{"formula": "In2Al2SeS5", "sg": "C2", "xc": "DFT-r2SCAN", "remark": "doubtful: it includes the strain energy of another functional's geometry", "enthalpy of mixing ΔH_mix from the R32 end members InAlS3 and InAlSe3 [meV per atom]": 13.96}